{"compound": "4H-silicon carbide", "system": "Cr_Si, 4H structure, hexagonal Si lattice site, charge-neutral, spin moment 2 μB per defect, 1×10²⁰ defects per cm³, orientation-averaged", "method": "r²SCAN + T-matrix and Boltzmann transport", "remark": "this method missed its lab check; leaves out scattering by the defect's spin or reorientation", "lattice thermal conductivity at 300 K (free paths limited by boundaries to 20 nm) [W/(m K)]": 26.0, "lattice thermal conductivity at 300 K (free paths limited by boundaries to 100 nm) [W/(m K)]": 58.0, "lattice thermal conductivity at 300 K (free paths limited by boundaries to 1000 nm) [W/(m K)]": 118}